Relaxed structures from a DFT study of an N vacancy near the interface of amorphous Al2O3 on amorphous Si3N4

They can include metastable forms and reference structures, such as a clean host or a free molecule. Learned potentials proposed many of the starting structures, and made any amorphous part.

A reaction's end (Al52H2N71O78Si54, charge +1), relaxed in r2SCAN:
257
Lattice="11 0 0 0 11 0 0 0 22.616" pbc="T T T"
Si 5.833 1.133 0.211
N 6.613 2.675 0.225
O 0.094 4.743 0.24
Si 0.867 6.202 0.162
N 4.523 4.844 0.271
N 10.728 1.927 0.414
N 0.123 10.241 0.442
O 0.008 7.533 0.518
Si 10.131 8.901 0.709
N 2.279 3.232 0.783
Si 5.991 4.191 0.763
Al 1.998 9.896 0.77
Al 8.794 2.37 0.95
O 8.604 0.567 1.082
Si 3.171 1.751 1.06
N 2.193 6.042 1.192
N 1.974 0.619 1.332
Si 3.142 4.624 1.277
Si 3.301 7.323 1.433
N 6.898 9.126 1.386
Si 0.308 0.666 1.51
N 8.761 6.056 1.644
N 6.074 0.567 1.791
Si 7.511 10.701 1.972
N 2.484 8.689 2.051
N 6.422 4.667 2.348
N 9.483 9.03 2.254
N 4.694 7.009 2.409
N 4.051 1.892 2.531
Si 5.861 8.352 2.54
Si 8.138 4.767 2.65
Si 8.656 7.51 2.599
N 8.836 3.19 2.665
Si 4.901 0.415 3.032
N 3.671 4.504 2.971
N 10.928 0.338 3.15
Si 5.093 5.47 3.175
N 4.843 9.595 3.157
N 7.111 7.497 3.362
Si 3.198 9.299 3.483
Si 9.703 10.16 3.588
N 8.101 10.82 3.626
Si 3.375 2.955 3.696
N 2.852 10.966 3.897
N 1.693 2.516 3.957
N 9.566 7.241 3.986
Si 1.336 0.852 4.057
N 0.396 4.953 4.067
Si 8.872 3.151 4.416
N 8.437 5.019 4.434
N 5.623 0.778 4.525
Si 10.194 5.844 4.649
Si 7.235 6.458 4.724
N 5.689 5.687 4.802
Si 7.225 0.501 4.943
Si 0.726 3.6 4.934
N 2.772 8.829 5.165
N 10.051 9.539 5.178
N 7.688 2.264 5.282
N 4.034 2.84 5.325
N 10.245 2.856 5.474
Si 9.393 7.982 5.51
Si 2.74 10.535 5.591
N 1.184 0.266 5.702
Si 4.905 1.448 5.873
N 7.697 7.519 5.989
N 10.307 6.716 6.186
N 7.211 10.37 6.312
Si 5.199 5.605 6.429
Si 10.89 10.458 6.385
N 1.522 3.785 6.463
Si 2.98 7.898 6.548
N 3.853 0.309 6.606
Si 3.184 3.493 6.664
Si 7.18 3.029 6.781
N 4.654 7.295 6.781
N 9.751 0.584 7.008
N 6.04 1.771 7.149
Si 10.026 2.251 7.147
N 3.789 5.01 7.055
Si 7.226 8.732 7.055
N 6.3 4.516 7.284
N 1.856 6.81 7.314
Si 8.368 10.792 7.49
Si 0.161 6.549 7.585
N 0.418 9.475 7.706
N 8.627 3.033 7.797
N 8.753 9.115 7.76
N 3.222 9.015 7.939
N 3.471 2.553 8.094
Si 0.912 3.946 8.075
Si 3.537 0.862 8.191
Si 2.95 5.871 8.27
Si 4.607 8.026 8.321
N 0.268 2.42 8.421
N 10.738 5.087 8.444
N 6.235 8.491 8.562
Si 10.124 8.876 8.687
Si 1.826 9.685 8.689
N 2.07 0.351 8.828
Si 6.272 1.299 8.779
N 7.686 0.329 8.954
N 10.596 7.351 9.022
Si 6.005 4.242 9.057
N 2.157 4.61 9.052
N 4.816 0.572 9.338
N 6.685 2.738 9.544
Si 8.269 3.406 9.457
N 3.871 6.903 9.479
Si 1.162 1.57 9.642
Si 3.24 3.416 9.575
N 7.407 5.067 9.669
N 4.608 4.322 10.023
Si 10.737 5.967 9.955
N 9.828 9.718 10.109
Si 6.472 8.906 10.222
N 1.597 9.196 10.337
Si 8.303 10.467 10.303
N 2.316 2.459 10.63
Al 3.15 8.24 10.749
N 9.296 3.098 10.784
N 0.184 0.883 10.866
N 4.883 9.222 10.906
Si 4.644 10.987 10.917
O 9.433 5.794 11.025
Si 7.807 5.923 11.002
Si 0.269 10.124 11.005
Al 4.251 5.708 11.12
O 0.899 5.886 11.056
O 7.173 7.477 11.272
Si 9.777 1.632 11.54
N 8.586 0.441 11.642
H 10.074 7.876 11.576
O 3.29 0.129 11.89
O 3.39 6.998 12.008
H 10.652 7.765 12.016
N 5.709 0.57 12.086
Al 2.654 1.775 12.319
Al 9.287 4.174 12.287
O 7.664 5.103 12.488
O 0.071 9.943 12.567
O 4.891 5.15 12.767
Al 0.969 5.79 12.79
Al 7.341 0.312 12.895
O 9.828 2.346 13.145
O 3.978 2.773 13.105
Al 7.212 8.195 13.069
O 10.58 4.734 13.279
Al 4.717 10.243 13.273
O 1.976 4.414 13.363
Al 5.359 1.787 13.459
Al 4.195 7.292 13.58
O 6.609 9.748 13.633
O 1.426 1.675 13.691
O 1.095 7.234 13.679
O 6.01 7.156 13.698
Al 6.421 5.421 13.841
O 8.846 8.199 13.785
Al 9.917 9.682 13.762
Al 0.573 3.317 13.903
O 3.868 8.925 13.919
O 7.089 1.76 13.969
Al 3.645 4.369 13.989
O 8.695 10.864 14.238
O 4.483 0.562 14.417
Al 8.802 1.707 14.833
O 3.723 6.128 14.806
Al 0.98 0.464 15.008
O 0.202 9.781 14.999
O 5.902 4.222 15.138
O 7.838 5.921 15.097
Al 0.866 8.148 15.071
Al 8.813 7.347 15.427
O 8.731 3.398 15.51
Al 7.526 10.239 15.559
O 10.491 1.212 15.667
O 0.517 3.531 15.684
O 3.356 3.633 15.682
O 10.516 7.318 15.965
O 2.336 0.061 16.056
Al 4.259 0.187 16.128
Al 7.436 4.523 16.189
O 2.192 8.226 16.225
Al 3.068 6.699 16.309
O 8.114 8.732 16.312
O 6.038 10.655 16.303
O 8.18 0.829 16.434
Al 4.914 3.395 16.528
O 1.712 5.628 16.609
Al 10.045 3.56 16.668
Al 1.933 3.877 16.696
O 4.862 1.688 16.854
Al 6.601 1.25 17.249
Al 0.147 6.251 17.224
Al 9.922 0.775 17.34
O 6.786 3.142 17.342
Al 2.335 9.692 17.265
O 9.752 5.164 17.372
O 6.766 5.626 17.558
O 4.004 10.068 17.556
O 4.138 6.774 17.685
O 9.594 2.454 17.973
O 9.565 10.157 18.047
O 4.53 4.099 18.109
Al 5.842 6.935 18.243
Al 8.2 8.935 18.221
O 0.494 0.772 18.331
O 1.467 3.394 18.321
O 6.351 8.578 18.284
O 1.353 9.25 18.615
Al 6.29 4.277 18.747
Al 5.389 10.054 18.66
O 6.684 0.333 18.796
O 0.82 6.422 18.823
O 8.96 7.416 18.803
Al 3.652 6.201 19.337
Al 10.979 10.268 19.281
Al 1.459 1.887 19.409
Al 9.157 5.74 19.371
Al 9.206 3.119 19.537
O 7.896 4.434 19.595
O 3.247 1.763 19.689
Al 3.999 3.34 19.682
O 10.328 4.454 19.78
Al 1.083 4.792 19.941
O 5.369 6.128 19.852
Al 1.27 7.809 19.877
O 2.929 4.766 19.997
O 3.083 7.706 20.019
O 7.995 9.428 20.063
O 5.685 3.394 20.208
O 4.494 10.15 20.169
Al 7.882 0.268 20.28
O 9.778 0.254 20.436
O 8.084 2.059 20.355
O 10.851 8.768 20.404
Al 9.202 8.166 20.598
O 1.379 0.506 20.693
O 1.028 3.127 20.924
Al 3.304 0.336 20.963
O 9.072 6.439 21.074
Al 7.211 3.393 21.222
O 1.128 6.31 21.17
Al 4.091 8.697 21.196
O 5.912 8.09 21.456
Al 10.913 0.515 21.697
O 6.738 0.049 21.777
Al 5.338 6.333 21.858
O 2.859 9.76 21.901
O 6.84 5.256 22.218
Al 7.052 9.232 22.18
O 8.792 3.723 22.253
O 8.864 8.781 22.274
N 4.185 1.211 22.388
Al 8.72 5.476 22.514
O 3.93 7.457 22.517
Si 0.778 3.257 22.578

A reaction's end (Al52H2N71O78Si54, charge +1), relaxed in r2SCAN:
257
Lattice="11 0 0 0 11 0 0 0 22.616" pbc="T T T"
Si 5.835 1.133 0.211
N 6.615 2.675 0.225
O 0.096 4.742 0.24
Si 0.869 6.201 0.162
N 4.525 4.843 0.271
N 10.73 1.927 0.413
N 0.125 10.241 0.442
O 0.01 7.532 0.518
Si 10.133 8.901 0.708
N 2.281 3.231 0.783
Si 5.993 4.19 0.763
Al 2 9.895 0.77
Al 8.796 2.37 0.949
O 8.606 0.567 1.082
Si 3.173 1.751 1.06
N 2.195 6.042 1.191
N 1.976 0.619 1.332
Si 3.144 4.624 1.276
Si 3.303 7.323 1.432
N 6.9 9.126 1.386
Si 0.31 0.666 1.51
N 8.763 6.055 1.644
N 6.076 0.567 1.79
Si 7.513 10.701 1.972
N 2.486 8.688 2.051
N 6.424 4.667 2.348
N 9.486 9.029 2.253
N 4.697 7.008 2.408
N 4.053 1.892 2.531
Si 5.863 8.352 2.54
Si 8.14 4.767 2.65
Si 8.659 7.51 2.599
N 8.838 3.19 2.665
Si 4.902 0.415 3.032
N 3.673 4.504 2.971
N 10.93 0.338 3.149
Si 5.095 5.469 3.175
N 4.845 9.594 3.157
N 7.113 7.496 3.361
Si 3.2 9.299 3.483
Si 9.705 10.16 3.588
N 8.103 10.82 3.626
Si 3.377 2.955 3.695
N 2.854 10.966 3.897
N 1.695 2.516 3.956
N 9.568 7.24 3.986
Si 1.339 0.852 4.057
N 0.399 4.952 4.067
Si 8.874 3.151 4.416
N 8.439 5.019 4.434
N 5.625 0.777 4.525
Si 10.196 5.843 4.649
Si 7.237 6.458 4.723
N 5.691 5.687 4.801
Si 7.227 0.501 4.942
Si 0.728 3.6 4.934
N 2.773 8.828 5.164
N 10.053 9.539 5.178
N 7.69 2.263 5.282
N 4.036 2.84 5.325
N 10.247 2.855 5.474
Si 9.394 7.981 5.51
Si 2.742 10.535 5.591
N 1.186 0.266 5.701
Si 4.907 1.448 5.872
N 7.698 7.519 5.989
N 10.309 6.715 6.185
N 7.213 10.37 6.311
Si 5.201 5.604 6.429
Si 10.892 10.457 6.384
N 1.524 3.784 6.463
Si 2.982 7.897 6.548
N 3.854 0.308 6.606
Si 3.186 3.493 6.663
Si 7.182 3.028 6.78
N 4.655 7.295 6.781
N 9.753 0.583 7.008
N 6.042 1.77 7.148
Si 10.028 2.25 7.147
N 3.791 5.009 7.055
Si 7.228 8.732 7.054
N 6.301 4.515 7.284
N 1.858 6.809 7.314
Si 8.37 10.791 7.489
Si 0.163 6.549 7.584
N 0.42 9.474 7.705
N 8.629 3.032 7.796
N 8.755 9.114 7.759
N 3.224 9.014 7.939
N 3.474 2.553 8.094
Si 0.914 3.946 8.075
Si 3.538 0.861 8.191
Si 2.952 5.87 8.27
Si 4.609 8.026 8.32
N 0.27 2.42 8.421
N 10.74 5.087 8.444
N 6.237 8.49 8.562
Si 10.126 8.876 8.686
Si 1.828 9.684 8.688
N 2.072 0.35 8.828
Si 6.274 1.299 8.779
N 7.688 0.328 8.954
N 10.598 7.351 9.022
Si 6.007 4.241 9.057
N 2.159 4.61 9.052
N 4.818 0.571 9.338
N 6.687 2.737 9.544
Si 8.271 3.406 9.457
N 3.873 6.903 9.479
Si 1.165 1.57 9.643
Si 3.242 3.415 9.574
N 7.409 5.067 9.669
N 4.61 4.322 10.023
Si 10.739 5.967 9.955
N 9.831 9.719 10.107
Si 6.474 8.905 10.222
N 1.599 9.196 10.336
Si 8.305 10.467 10.303
N 2.318 2.459 10.629
Al 3.152 8.24 10.749
N 9.299 3.098 10.784
N 0.186 0.882 10.867
N 4.885 9.221 10.906
Si 4.646 10.986 10.917
O 9.435 5.793 11.025
Si 7.809 5.923 11.002
Si 0.27 10.123 11.004
Al 4.253 5.708 11.12
O 0.901 5.885 11.056
O 7.175 7.476 11.272
Si 9.779 1.632 11.54
N 8.588 0.441 11.642
H 10.075 7.873 11.574
O 3.291 0.128 11.89
O 3.392 6.998 12.008
H 10.654 7.766 12.015
N 5.71 0.569 12.086
Al 2.656 1.775 12.319
Al 9.289 4.174 12.287
O 7.666 5.102 12.488
O 0.072 9.94 12.566
O 4.893 5.15 12.767
Al 0.971 5.789 12.79
Al 7.343 0.312 12.895
O 9.83 2.346 13.145
O 3.981 2.772 13.105
Al 7.214 8.194 13.069
O 10.583 4.734 13.279
Al 4.719 10.242 13.273
O 1.978 4.414 13.363
Al 5.361 1.787 13.459
Al 4.197 7.291 13.579
O 6.612 9.748 13.634
O 1.428 1.675 13.691
O 1.097 7.234 13.679
O 6.012 7.155 13.698
Al 6.423 5.42 13.841
O 8.848 8.198 13.785
Al 9.919 9.682 13.762
Al 0.575 3.317 13.903
O 3.871 8.924 13.918
O 7.091 1.76 13.969
Al 3.647 4.368 13.989
O 8.697 10.864 14.238
O 4.485 0.561 14.417
Al 8.804 1.707 14.833
O 3.725 6.128 14.806
Al 0.982 0.464 15.008
O 0.204 9.781 14.999
O 5.905 4.222 15.138
O 7.84 5.92 15.097
Al 0.868 8.148 15.071
Al 8.815 7.347 15.427
O 8.733 3.397 15.51
Al 7.528 10.239 15.559
O 10.493 1.211 15.667
O 0.519 3.531 15.684
O 3.358 3.632 15.682
O 10.518 7.317 15.965
O 2.338 0.061 16.057
Al 4.261 0.186 16.128
Al 7.438 4.523 16.189
O 2.195 8.225 16.224
Al 3.07 6.699 16.308
O 8.116 8.732 16.311
O 6.04 10.654 16.304
O 8.182 0.828 16.434
Al 4.916 3.395 16.528
O 1.714 5.628 16.609
Al 10.047 3.56 16.668
Al 1.935 3.876 16.695
O 4.864 1.688 16.854
Al 6.603 1.25 17.249
Al 0.149 6.251 17.224
Al 9.924 0.775 17.34
O 6.788 3.142 17.341
Al 2.337 9.692 17.265
O 9.754 5.163 17.372
O 6.769 5.626 17.558
O 4.006 10.068 17.556
O 4.14 6.774 17.685
O 9.596 2.453 17.973
O 9.567 10.157 18.047
O 4.532 4.099 18.109
Al 5.844 6.934 18.243
Al 8.202 8.934 18.221
O 0.496 0.771 18.331
O 1.469 3.394 18.32
O 6.353 8.577 18.284
O 1.355 9.25 18.615
Al 6.292 4.277 18.747
Al 5.392 10.053 18.66
O 6.686 0.332 18.796
O 0.822 6.422 18.822
O 8.962 7.416 18.803
Al 3.654 6.2 19.337
Al 10.981 10.268 19.28
Al 1.461 1.887 19.409
Al 9.159 5.74 19.371
Al 9.208 3.119 19.537
O 7.899 4.434 19.595
O 3.248 1.762 19.689
Al 4.001 3.34 19.682
O 10.33 4.454 19.779
Al 1.085 4.792 19.941
O 5.372 6.128 19.852
Al 1.272 7.808 19.877
O 2.931 4.766 19.997
O 3.086 7.706 20.019
O 7.997 9.428 20.063
O 5.687 3.393 20.208
O 4.497 10.149 20.169
Al 7.884 0.268 20.28
O 9.78 0.253 20.436
O 8.086 2.059 20.355
O 10.853 8.767 20.403
Al 9.204 8.165 20.598
O 1.381 0.506 20.693
O 1.03 3.127 20.924
Al 3.306 0.336 20.963
O 9.074 6.439 21.074
Al 7.213 3.393 21.222
O 1.13 6.309 21.17
Al 4.093 8.696 21.196
O 5.915 8.089 21.455
Al 10.915 0.514 21.697
O 6.74 0.049 21.777
Al 5.34 6.333 21.858
O 2.861 9.759 21.901
O 6.842 5.256 22.217
Al 7.054 9.231 22.18
O 8.794 3.722 22.253
O 8.866 8.781 22.274
N 4.187 1.21 22.388
Al 8.722 5.476 22.514
O 3.932 7.456 22.517
Si 0.78 3.256 22.578

A reaction's end (Al52H2N71O78Si54, charge +1), relaxed in r2SCAN:
257
Lattice="11 0 0 0 11 0 0 0 22.616" pbc="T T T"
Si 5.833 1.123 0.204
N 6.614 2.662 0.21
O 0.1 4.732 0.231
Si 0.872 6.19 0.158
N 4.522 4.829 0.258
N 10.736 1.915 0.411
N 0.133 10.227 0.437
O 0.015 7.516 0.526
Si 5.99 4.174 0.746
Si 10.144 8.887 0.713
Al 2.012 9.887 0.731
N 2.279 3.218 0.765
Al 8.8 2.352 0.939
Si 3.173 1.74 1.042
O 8.603 0.552 1.069
N 2.199 6.027 1.181
N 1.983 0.603 1.319
Si 3.142 4.608 1.263
Si 3.306 7.311 1.401
N 6.89 9.114 1.362
Si 0.318 0.649 1.505
N 8.765 6.032 1.643
N 6.063 0.557 1.786
Si 7.499 10.688 1.948
N 2.488 8.679 2.011
N 9.483 9.008 2.249
N 6.42 4.646 2.329
N 4.692 6.989 2.383
N 4.042 1.881 2.518
Si 5.858 8.334 2.516
Si 8.134 4.74 2.636
Si 8.656 7.488 2.589
N 8.833 3.164 2.657
Si 4.879 0.397 3.02
N 3.663 4.483 2.959
N 10.931 0.317 3.141
Si 5.085 5.446 3.147
N 4.837 9.572 3.144
N 7.102 7.468 3.335
Si 3.187 9.282 3.45
Si 9.694 10.145 3.567
N 8.093 10.809 3.598
Si 3.363 2.935 3.686
N 2.863 10.952 3.892
Si 1.341 0.833 4.047
N 1.68 2.5 3.95
N 9.56 7.213 3.975
N 0.398 4.937 4.095
Si 8.858 3.121 4.404
N 8.425 4.989 4.42
N 5.598 0.761 4.512
Si 10.17 5.813 4.645
Si 7.213 6.419 4.693
N 5.678 5.636 4.774
Si 7.204 0.487 4.899
Si 0.712 3.57 4.943
N 2.712 8.795 5.105
N 10.031 9.51 5.15
N 7.669 2.233 5.265
N 4.002 2.792 5.325
N 10.229 2.818 5.46
Si 9.361 7.955 5.495
Si 2.735 10.493 5.587
N 1.183 0.242 5.687
Si 4.884 1.408 5.873
N 7.657 7.487 5.948
N 10.242 6.673 6.187
N 7.177 10.344 6.252
Si 10.878 10.431 6.339
Si 5.159 5.543 6.391
N 1.482 3.718 6.494
Si 2.886 7.826 6.465
N 3.846 0.261 6.621
Si 3.149 3.426 6.669
N 4.559 7.233 6.686
Si 7.169 2.981 6.769
N 9.734 0.546 6.973
N 3.758 4.945 7.033
Si 7.178 8.71 6.984
Si 10.022 2.208 7.133
N 6.022 1.73 7.151
N 6.276 4.462 7.256
N 1.794 6.735 7.264
Si 8.342 10.752 7.411
Si 0.108 6.499 7.573
N 8.708 9.075 7.692
N 0.386 9.445 7.653
N 8.624 2.979 7.78
N 3.133 8.97 7.839
N 3.468 2.503 8.104
Si 0.878 3.903 8.115
Si 3.539 0.811 8.223
Si 2.913 5.822 8.224
Si 4.51 7.998 8.2
N 6.138 8.474 8.427
N 0.239 2.366 8.452
N 10.712 5.061 8.482
Si 10.08 8.862 8.611
Si 1.782 9.652 8.641
N 2.055 0.309 8.834
Si 6.24 1.259 8.785
N 7.665 0.289 8.881
Si 6.032 4.173 9.031
N 10.541 7.348 8.98
N 2.144 4.579 9.06
N 4.812 0.53 9.402
Si 8.303 3.363 9.446
N 3.826 6.867 9.396
N 6.711 2.672 9.558
Si 3.241 3.389 9.569
N 7.48 4.963 9.59
Si 1.161 1.525 9.674
N 4.632 4.289 9.995
Si 10.685 6.006 9.958
N 9.825 9.763 10.007
Si 6.202 8.568 10.117
Si 8.466 10.691 10.209
N 1.551 9.137 10.277
H 7.287 9.549 10.491
N 2.3 2.453 10.63
Al 3.057 8.143 10.692
N 9.377 3.154 10.778
N 4.732 9.103 10.776
N 0.205 0.829 10.942
Si 7.739 5.88 10.91
O 6.815 7.229 10.914
O 9.375 5.944 11.042
Si 0.249 10.045 10.981
Si 4.596 10.844 10.974
Al 4.286 5.687 11.071
O 0.849 5.971 11.052
N 8.539 0.598 11.578
Si 9.823 1.693 11.578
O 3.238 0.136 11.858
O 3.334 6.911 11.953
N 5.697 0.26 12.217
Al 9.302 4.283 12.244
H 7.738 9.338 12.195
Al 2.667 1.762 12.308
O 7.639 5.093 12.428
O 10.888 9.571 12.432
O 4.904 5.178 12.753
Al 1.015 5.804 12.775
Al 7.412 0.136 12.919
O 4.053 2.72 13.068
O 9.89 2.345 13.168
O 2.012 4.386 13.316
O 10.61 4.754 13.252
Al 7.278 8.398 13.386
Al 5.394 1.683 13.462
Al 4.227 7.212 13.488
O 6.07 7.193 13.571
Al 4.795 10.181 13.559
O 1.453 1.673 13.697
O 1.16 7.186 13.738
Al 6.467 5.458 13.821
Al 9.93 9.609 13.799
O 7.115 1.687 13.918
Al 0.582 3.317 13.871
O 3.845 8.833 13.857
Al 3.685 4.335 13.958
O 8.922 8.136 13.982
O 6.519 9.781 14.204
O 8.738 10.832 14.221
O 4.49 0.576 14.562
Al 8.794 1.688 14.812
O 3.784 6.106 14.784
O 0.301 9.818 14.91
Al 0.995 0.51 15.037
O 5.93 4.243 15.127
O 7.849 5.94 15.11
Al 0.911 8.163 15.071
O 8.727 3.389 15.489
Al 8.858 7.326 15.578
O 10.479 1.209 15.686
O 0.537 3.529 15.655
O 3.382 3.612 15.654
Al 7.443 10.255 15.714
O 10.581 7.385 16.047
O 2.317 0.123 16.125
Al 7.453 4.537 16.189
O 2.239 8.253 16.216
Al 4.216 0.282 16.285
Al 3.108 6.719 16.262
O 8.141 0.85 16.427
O 8.103 8.731 16.412
Al 4.936 3.453 16.527
Al 10.056 3.558 16.63
O 1.765 5.629 16.589
O 6.004 10.674 16.629
Al 1.957 3.873 16.669
O 4.874 1.767 16.956
Al 0.207 6.241 17.227
O 9.784 5.178 17.312
Al 2.305 9.699 17.281
Al 9.919 0.788 17.358
Al 6.622 1.331 17.365
O 6.806 3.203 17.371
O 6.8 5.674 17.554
O 4.166 6.805 17.649
O 3.933 10.11 17.639
O 9.59 2.473 17.957
O 4.528 4.169 18.102
O 9.549 10.181 18.076
Al 5.853 6.971 18.229
O 0.484 0.777 18.346
O 1.49 3.386 18.295
O 6.364 8.598 18.347
Al 8.205 8.941 18.285
O 1.318 9.231 18.607
Al 5.434 10.118 18.601
Al 6.286 4.364 18.774
O 0.878 6.406 18.82
O 8.987 7.423 18.833
O 6.734 0.404 18.898
Al 3.666 6.176 19.282
Al 10.978 10.268 19.297
Al 1.471 1.89 19.403
Al 9.162 5.757 19.402
Al 9.221 3.142 19.523
O 7.909 4.455 19.605
O 3.259 1.765 19.673
Al 4.013 3.34 19.662
O 10.345 4.475 19.749
O 5.393 6.098 19.813
Al 1.103 4.8 19.939
Al 1.294 7.803 19.878
O 2.944 4.76 20
O 3.111 7.688 19.986
O 8.013 9.425 20.117
O 5.7 3.391 20.186
O 4.545 10.158 20.154
Al 7.913 0.285 20.325
O 8.142 2.079 20.381
O 10.876 8.761 20.428
O 9.794 0.24 20.457
Al 9.232 8.162 20.628
O 1.399 0.505 20.686
Al 3.335 0.326 20.935
O 1.019 3.124 20.908
O 9.091 6.435 21.097
Al 7.224 3.392 21.216
O 1.138 6.308 21.169
Al 4.119 8.691 21.153
O 5.925 8.06 21.438
Al 10.94 0.509 21.699
O 6.751 0.047 21.79
Al 5.334 6.32 21.847
O 2.873 9.745 21.861
Al 7.063 9.217 22.148
O 6.84 5.244 22.202
O 8.797 3.721 22.27
O 8.875 8.759 22.294
N 4.188 1.202 22.374
Al 8.718 5.467 22.52
O 3.93 7.445 22.486
Si 0.778 3.246 22.567
